First-principles data

Q: What does r²SCAN+rVV10 give for HgTe6 in C2?
A: The volume is 33.4 Å³/atom.

Q: What does r²SCAN+rVV10 give for GaLiGeSi₄As₂ in R3m?
A: The shear modulus is 35 GPa and the Young's modulus is 88 GPa.

Task: estimate the r²SCAN+U result for NbCo₄TlO₇ in P6₃mc.
Answer: magnetic moment 0.00 μB/atom

Task: estimate the Boltzmann equation in r²SCAN+rVV10 result for LiBe2GaSe4 in Pc.
Answer: share of the lattice thermal conductivity that is tunnelling between modes at 300 K by the Boltzmann equation in r2SCAN 0.63 %, ratio of the best direction's lattice thermal conductivity to the worst's at 300 K by the Boltzmann equation in r2SCAN 1.20, lattice thermal conductivity in its worst direction at 300 K by the Boltzmann equation in r2SCAN 12.96 W/(m K), mean width of the phonons, as a share of their frequency, at 300 K by the Boltzmann equation in r2SCAN 0.75 % and mean lattice thermal conductivity in r2SCAN with dispersion forces at 300 K 14.4 W/(m K)

Task: estimate the rev-vdW-DF2 result for SnICl in Pnma.
Answer: density 4.68 g/cm³ and energy above competing phases 37 meV/atom

Task: estimate the r²SCAN+rVV10 result for In₂SbP₂F₁₂Cl₃ in P1.
Answer: density 3.15 g/cm³, energy above competing phases 80 meV/atom and cohesive energy 3.80 eV/atom

Q: What does r²SCAN+U give for TiCa₂O₄ in Fd3̄m?
A: The highest vibration at Γ, without the longitudinal shift is 739 cm⁻¹, the share of the strongest infrared line in the strength of all is 61 %, the strength of the strongest infrared line is 3975 km/mol per formula unit, the strength per volume of all the infrared lines is 68.86 km/mol per Å³ and the frequency of the strongest infrared line is 582 cm⁻¹.

Q: What does HSEsol give for Al3SiBC2 in R3m?
A: The volume is 11.4 Å³/atom.

Task: estimate the r²SCAN+rVV10 result for AlGa₄In₃Se₁₂S₈ in P2.
Answer: formation energy -0.49 eV/atom

Q: What does DFT-r2SCAN give for Al₂GaLiGeAs₄ in R3m?
A: The formation energy is -0.47 eV/atom.

When ScLuO3 (cubic sesquioxide, Ia-3) is measured, the thermal conductivity is 3.9 W/(m K) (single crystal, undoped).
Task: estimate the DFT-r2SCAN result for ScLuO₃ in P6₃cm.
Answer: lattice thermal conductivity along a at 300 K by the Boltzmann equation in r2SCAN 9.50 W/(m K), lattice thermal conductivity along b at 300 K by the Boltzmann equation in r2SCAN 9.50 W/(m K), lattice thermal conductivity along c at 300 K by the Boltzmann equation in r2SCAN 8.13 W/(m K), free path beyond which half of the heat is carried at 300 K by the Boltzmann equation in r2SCAN 73.0 nm, mean lattice thermal conductivity with one isotope of each element at 300 K by the Boltzmann equation in r2SCAN 9.09 W/(m K) and share of the heat-carrying phonons' scattering that is by four-phonon collisions at 300 K by the Boltzmann equation in r2SCAN 6.4 %

Q: What does r²SCAN+U give for TiBeBO₄ in Aea2?
A: The formation energy is -2.93 eV/atom.